DFT results

Compound & Space group & System & Functional & Remark & Result \\
\hline
O⁻ production by DEA to gas-phase VOF$_3$ with VF$_3$ as the neutral fragment & - & - & r2SCAN-D4//ωB97X-D3(BJ) & not checked against measurements & thermochemical reaction threshold ΔE(0 K) 4.80 eV \\
amorphous In-Ga-Zn oxide (In:Ga:Zn = 1:3:6) & - & O atom (bonded to 3 Ga and 1 Zn; 3.01 Å from the defect) at an O vacancy holding one H (charge -1; as H on metal; the missing O was bonded to 1 Ga and 3 Zn; nearest metals Ga at 1.8 Å, Zn at 1.9 Å, Zn at 2.2 Å, Zn at 2.6 Å and Zn at 3.3 Å) & r2SCAN & not checked against measurements; a learned potential made the glass; metals trap two of the electrons, and in HSE06 such forms are almost never as stable as charge +1; without the cell's charged background, about 0.2 eV higher per unit of positive charge; with the core hole its sign may differ & initial-state oxygen 1s core-electron binding energy minus its mean value in the film without defects 1.05 eV; O 1s BE shift (initial state only, same atom, defective minus pristine) 0.27 eV \\
zinc-blende SiGe & - & N-on-Si substitution (N$_{Si}$), an ordered alloy, charge 0, Td symmetry, atom: the defect's N, with 4 Ge as neighbours & RPBE at r2SCAN's lattice & the cell may be too small; may depend on the cell's size and k-points & Einstein frequency along the stiffest axis (all other atoms fixed) 360 cm⁻¹ \\
Mn + Ir system (two neutral atoms in free space) & - & lowest electronic state found, spin-unrestricted & scalar-relativistic r2SCAN & - & net number of unpaired electrons at 1.3 Å 2; net number of unpaired electrons at 1.4 Å 2; net number of unpaired electrons at 1.5 Å 2; net number of unpaired electrons at 1.6 Å 4; net number of unpaired electrons at 1.8 Å 4; net number of unpaired electrons at 2 Å 6 \\
gas-phase ion-pair formation e⁻ + AlBr3(OMe2) → AlBr3⁻ + Me2O⁺ + e⁻ & - & - & ωB97M-V//ωB97X-D3(BJ) & not checked against measurements & thermochemical reaction threshold ΔE(0 K) 9.65 eV \\
Zn + Ba system (two neutral atoms in free space) & - & lowest electronic state found, classical scattering by the repulsive part of the potential, by centre-of-mass energy & scalar-relativistic CCSD(T) & not checked against measurements & momentum-transfer cross section at 100 eV 4.68 Å²; momentum-transfer cross section at 300 eV 2.91 Å²; momentum-transfer cross section at 1000 eV 1.64 Å²; momentum-transfer cross section at 3000 eV 0.864 Å² \\
C54 TiSi$_2$ & Fddd, #70 & vacancy-As pair (V$_{Si}$–As$_{Si}$), in the lowest form on its migration path & PBEsol & a rival form or path lies close; not checked against measurements & lowest eigenvalue of the elastic dipole tensor (positive for lattice expansion) -1.5 eV; middle principal value of the elastic dipole tensor P$_{ij}$ (positive = expands the crystal) 0.2 eV; P$_1$ (elastic dipole principal values ordered P$_1$ ≥ P$_2$ ≥ P$_3$, positive for dilatation of the crystal) 2.6 eV \\
interfacial H in the Rh(111)/Ta-TaN(0001) coincidence interface (Ta-terminated TaN, WC structure type) & - & one solute atom per 1.00 nm², matched at 16:13 surface cells, rotated by 13.9°, TaN strained by 1.5% and 1.5% & r2SCAN & not checked against measurements; an idealized interface, with no sites tried inside the TaN; the host has moments that may be an artifact; the conductor would break within itself first & fracture-surface segregation energy of an interstitial solute relative to bulk Rh, solute on the Rh side (negative if bound) -0.88 eV \\
amorphous SiO2 on rutile SnO2(101) & - & O atom (bonded to 3 Sn at 2.06 to 2.07 Å; 5.8 Å into the rutile SnO2 from the interface) in a stack & r2SCAN ΔSCF on HSE06 geometries & atoms' shifts narrowly missed their lab check; one small model of the interface & core-level O 1s binding-energy shift (relative to the mean line inside the rutile SnO2) 0.03 eV \\
perovskite BaTiO3 with 4 Zr for Ti in 8 formula units & - & one quasi-random cell, stress-free, space group Cc, pseudocubic axes a ≤ b ≤ c, single domain at 0 K and fixed strain & r2SCAN+rVV10 with PBEsol's Born charges and ε∞ & this method missed its lab check; the cell is polar, so this may be a frozen ferroelectric's response & mean zero-frequency dielectric permittivity ε(0) 69.6; ε$_a$(0) 64.2; b-axis static dielectric constant 72.4; ε$_c$(0) 72.4 \\
gas-phase silylation RuCp2 + SiH4 → Ru(SiH3)Cp + CpH & - & - & ωB97M-V//ωB97X-D3(BJ) & - & κ$_{Eckart}$ (highest TS, 100 °C) 1; κ$_{Eckart}$ (highest TS, 200 °C) 1; κ$_{Eckart}$ (highest TS, 300 °C) 1; κ$_{Eckart}$ (highest TS, 400 °C) 1 \\
substitutional Si at the Ru site of the Σ5 (210)[001] symmetric tilt grain boundary in CsCl-type RuAl & - & one solute atom per 1.19 nm² & RPBE & not checked against measurements & ΔE$_{seg}$ for the lowest-energy segregation site, bulk RuAl substitutional reference (negative = attractive) -2.23 eV \\
pristine W(110) & - & reaction Hf(NMe2)4 → Hf(NMe2)3* + NMe2* (Hf(NMe2)4 = tetrakis(dimethylamido)hafnium) at a full inhibitor layer of (dimethylamino)trimethylsilane (bound by SiMe3(NMe2) → SiC5H14N* + ½ H2; 2.0 per nm²), 1.48 nm² cell, gas at 10 Pa & transition-state theory on r2SCAN+rVV10 & not checked against measurements; an unconfirmed saddle; other bonds change too; the inhibitors move aside, over an unknown barrier; with estimated vibrations & log10 of the prefactor of the reaction from the adsorbed state in s⁻¹ at 250 °C 8.2; log10 of the forward rate constant from the adsorbed state (s⁻¹) at 250 °C -6.2 \\
the reaction SiCl3N(CH3)2* → N(CH3)2* + SiCl3* on Si-terminated PtSi(011) (axes b < a < c) & - & - & rev-vdW-DF2 & not checked against measurements & reaction energy for separately adsorbed reactants and products -1.03 eV \\
diamond cubic Si & Fd-3m & Te on Si's site next to interstitial F, in its lowest form at each charge & r2SCAN & - & P$_{min}$ (q = +1, E$_F$ at VBM), lowest principal value of the elastic dipole tensor P$_{ij}$ (P > 0 for expansion) 13.1 eV; intermediate principal double-force moment of the defect (elastic dipole, positive = expansive), charge +1, Fermi level at the top of the valence band 13.1 eV; P$_1$ in the +1 charge state for E$_F$ = E$_v$ (elastic dipole principal values ordered P$_1$ ≥ P$_2$ ≥ P$_3$, positive for dilatation of the crystal) 14.0 eV \\
gaseous BaMe2 & - & name: dimethylbarium & binary-encounter-Bethe (BEB) theory on Hartree-Fock orbitals with an ωB97M-V threshold & not checked against measurements; too low, as an outer core shell is left out & total electron ionization cross section at 8 eV 0.529 Å²; total electron ionization cross section at 10 eV 1.87 Å²; total electron ionization cross section at 12 eV 3.00 Å²; total electron ionization cross section at 15 eV 5.33 Å²; total electron ionization cross section at 20 eV 8.28 Å²; total electron ionization cross section at 30 eV 11.5 Å² \\
pair of bare Cu(111) and, as its reference, amorphous HfO$_2$ with 6.7 OH/nm² & - & initial uptake of methoxo(methyl)bis(methylcyclopentadienyl)hafnium after the inhibitor butanethiol (100 Pa; a layer with a one-molecule gap in each cell wherever it stays), precursor at 10 Pa & transition-state theory on rev-vdW-DF2//r2SCAN+rVV10 (no better than guessing on published processes) & this method missed its lab check on sticking probabilities; first steps on ideal surfaces, not a film's selectivity; one patch of a glass that a learned potential made; this approach missed its lab check on selectivity; uptake on Cu(111) is rough; uptake on HfO2 may be too low & log10 of the uptake rate ratio of Cu(111) to HfO$_2$ at 150 °C -31.4; log10 of the uptake rate ratio of Cu(111) to HfO$_2$ at 250 °C -25.8 \\
underdense amorphous InGaZnO$_4$ of density 5.24 g/cm³ & - & O atom (bonded to 1 In and 2 Ga; 3.03 Å from the defect) at interstitial H (charge +1; as a hydroxyl; nearest metals Ga at 2.4 Å, Zn at 2.5 Å, Ga at 2.7 Å, Ga at 3.4 Å and Zn at 3.5 Å) & r2SCAN & not checked against measurements; a learned potential made the glass; without the cell's charged background, about 0.2 eV higher per unit of positive charge; with the core hole its sign may differ & initial-state oxygen 1s core-electron binding energy minus its mean value in the film without defects 0.14 eV; O 1s BE shift (initial state only, same atom, defective minus pristine) -0.03 eV \\
β-Si3N4(0001) with 6.0 OH and 6.0 NH per nm² & - & etch step (*N)SiF3 + HF(g) → *NH + SiF4(g) (HF breaking the last Si-N back bond; once the site has reacted with 2 HF), 1.50 nm² cell & transition-state theory on HSE06-D3(BJ)//r2SCAN+rVV10 & r2SCAN+rVV10 missed its lab check on barriers; a higher saddle may lie on the way; the reference surface relaxed to a lower form; the surface is metastable, as it has a lower form & log10 of the reaction rate per free site in s⁻¹ from the gas phase at 1 Torr and 25 °C -6.6; log10 of the reaction rate per free site in s⁻¹ from the gas phase at 1 Torr and 250 °C -3.0; log10 of the reaction rate per free site in s⁻¹ from the gas phase at 1 Torr and 600 °C -1.1; log10(k/s⁻¹) for barrier crossing from the adsorbed state at 25 °C -6.1; log10(k/s⁻¹) for barrier crossing from the adsorbed state at 250 °C 1.6; log10(k/s⁻¹) for barrier crossing from the adsorbed state at 600 °C 5.7 \\
w-AlN:Y with Y at 8.33% of cation sites & - & (0001) film at +2% biaxial strain, one quasi-random Al44Y4N48 cell, single domain & r2SCAN+rVV10 & not checked against measurements & e33 2.10 C m⁻²; e31 -0.54 C m⁻²; e15 -0.20 C m⁻²; clamped-film piezoelectric coefficient e$_{31}$,f -1.36 C m⁻² \\
*CH$_3$C(C)NH$_2$ → *CH$_2$C(C)NH$_2$ + *H over Co(0001) & - & - & r2SCAN+rVV10//rev-vdW-DF2 & not checked against measurements & reaction energy for separately adsorbed reactants and products -0.06 eV \\
La + Hf system (two neutral atoms in free space) & - & lowest electronic state found, relative to the separate atoms & scalar-relativistic ωB97M-V & not checked against measurements; lacks spin-orbit coupling, which matters here & interaction potential at an internuclear distance of 1.8 Å 7.876 eV; interaction potential at an internuclear distance of 2 Å 1.460 eV; interaction potential at an internuclear distance of 2.2 Å -1.244 eV; interaction potential at an internuclear distance of 2.4 Å -1.998 eV \\
gas-phase dissociative electron attachment e⁻ + Si(OH)3(OEt) → Si(OH)3 + OEt⁻ & - & - & ωB97M-V//ωB97X-D3(BJ) & not checked against measurements & thermochemical reaction threshold ΔE(0 K) 3.76 eV \\
an isolated pair of neutral Rb and La atoms & - & lowest electronic state found, relative to the separate atoms & scalar-relativistic Hartree-Fock & not checked against measurements & interaction potential at an internuclear distance of 0.35 Å 8121.1 eV; interaction potential at an internuclear distance of 0.4 Å 5554.1 eV; interaction potential at an internuclear distance of 0.45 Å 3964.2 eV; interaction potential at an internuclear distance of 0.5 Å 2937.8 eV; interaction potential at an internuclear distance of 0.6 Å 1708.5 eV; interaction potential at an internuclear distance of 0.7 Å 1011.7 eV \\
the reaction Ni(CH2CCH2)(Cp)* → Ni(Cp)* + CH2CCH2* on Ni-terminated δ-Ni2Si(100) (axes b < a < c) & - & - & r2SCAN+rVV10//rev-vdW-DF2 & this method puts whole depositions too far uphill & reaction energy for separately adsorbed reactants and products -0.08 eV \\
the gas-phase dissociative electron attachment e⁻ + MgMe(NH2) → Mg(NH2) + CH3⁻ & - & - & PBE0-D3(BJ)//ωB97X-D3(BJ) & not checked against measurements & thermochemical reaction threshold ΔE(0 K) 2.67 eV \\
amorphous oxide with a metal composition of In:Ga:Zn = 1:2:1 & - & O atom (of a hydroxyl; neighbours Zn at 1.99 Å (which has 4 O), Zn at 2.02 Å (4 O), Zn at 2.14 Å (4 O); H at 0.966 Å; 0.97 Å from the defect) at interstitial H (charge -1; as a hydroxyl; nearest metals Zn at 2.5 Å, Zn at 2.5 Å, Zn at 2.5 Å, Ga at 3.2 Å and Ga at 3.2 Å) & LAK ΔSCF on r2SCAN geometries & a learned potential made the glass; metals trap two of the electrons, and in HSE06 such forms are almost never as stable as charge +1; includes a lasting rearrangement of the glass; without the cell's charged background, about 0.2 eV higher per unit of positive charge & O 1s core-level shift (CLS) from the mean O binding energy in the pristine film 1.72 eV \\
GaN(10-10) with NH$_2$ on every surface Ga and H on every surface N, one per atom & - & reaction N-H* + N-GaMe2* → (N)2GaMe* + CH4 (later ligand exchange; following N-H* + GaMe3 → N-GaMe2* + CH4; the grafted Ga is bonded to one N and one NH2 of the surface), 0.99 nm² cell & HSE06-D3(BJ)//r2SCAN+rVV10 & not checked against measurements & overall reaction energy to separated products, best site found 0.64 eV \\
the gas-phase silylation InCl3 + SiHCl3 → In(SiCl3)Cl2 + HCl & - & - & transition-state theory with Eckart tunneling on ωB97M-V//ωB97X-D3(BJ) & not checked against measurements & log10 k at 100 °C (high-pressure limit, k in cm³ molecule⁻¹ s⁻¹) -35.9; log10 k at 200 °C (high-pressure limit, k in cm³ molecule⁻¹ s⁻¹) -31.5; log10 k at 300 °C (high-pressure limit, k in cm³ molecule⁻¹ s⁻¹) -28.5; log10 k at 400 °C (high-pressure limit, k in cm³ molecule⁻¹ s⁻¹) -26.4 \\
outward hopping of F at the Si termination of CoSi$_2$(111) & - & 2.0 F atoms/nm², from its most stable site 2.58 to 5.16 Å deep to that up to 2.58 Å deep & RPBE on rescaled rev-vdW-DF2 geometries & not checked against measurements; the thin clean slab is slightly more stable with its upper planes slid & overall classical barrier height (ZPE excluded) 0.40 eV \\
Ir(111) with 3.9 F per nm² on its terrace & - & etch step *IrF3 + *F → IrF4(g) (the Ir is an adatom, and takes F from the terrace), 1.02 nm² cell & rev-vdW-DF2//r2SCAN+rVV10 & not checked against measurements; a higher saddle may lie on the way; the open-shell product is less sure & overall activation energy with desorption included, taken as the largest climb from any state to a later one 2.83 eV \\
t-phase (P42/nmc) ZrO$_2$ with Al and Ge dopants on 6.25% and 3.12% of the cation sites and compensating vacancies on 1.56% of the O sublattice & - & stress-free, one quasi-random Zr29Al2GeO63 cell & LDA & not checked against measurements & mean electronic dielectric constant 5.38 \\